Simulation summary

compound; symmetry; system; functional; remark; result
ordered PdIn₀.₇₅Al₀.₂₅; P4/mmm, no. 123; neutral Pd on the In site (next to 1 Al, 5 In and 8 Pd), 32-atom supercell, referenced to the pure elements; HSE06; doubtful: it includes the strain energy of another functional's geometry; energy of formation 0.2 eV
ordered SnS₁.₅Se₀.₅; -; Sb dopant on a Se site in a sheet, 1 out of 6; HSE06; doubtful; ionization potential 6.5 eV